First-principles data

SiOCH, modeled as methylated amorphous SiO2 with 2.8 Si-CH3 and 1.4 OH per nm², (tert-butylimido)tris(dimethylamido)tantalum adsorbed on a full inhibitor layer of (dimethylamino)trimethylsilane (bound by SiMe3(NMe2) + H* → SiC3H9* + C2H7N; 0.7 per nm²), slab cell with a surface area of 1.45 nm² by transition-state theory on HSE06-D3(BJ)//r²SCAN+rVV10 (remark: not checked against measurements; one patch of a glass that a learned potential made; the slab may have a lower form; with estimated vibrations) => Arrhenius Ea for molecular desorption at 250 °C 0.98 eV, log10 of the molecular desorption rate constant in s⁻¹ at 150 °C 8.1, log10 of the molecular desorption rate constant in s⁻¹ at 250 °C 10.4, log10 of the molecular desorption rate constant in s⁻¹ at 350 °C 11.9